Computed values

Task: estimate the rev-vdW-DF2 result for decomposition of adsorbed SiHOH to adsorbed OH and adsorbed SiH on the Ru(10-15) surface (remark: this method missed its lab check; the barrier may be far too high, as the path may not begin at the reactant's lowest pose).
Answer: forward activation barrier from the adsorbed reactant 0.71 eV

Task: estimate the r2SCAN+rVV10//rev-vdW-DF2 result for the reaction Mo(CH2CHCH2)Cp(CO)2* → Mo(cyclo[CCHCHCHCH])(CH2CHCH2)(CO)2* + H* on Mo(111) (remark: the same calculation in rev-vdW-DF2 missed its lab check).
Answer: forward activation barrier from the adsorbed reactant 0.76 eV and TS energy vs. gas-phase reactant -3.76 eV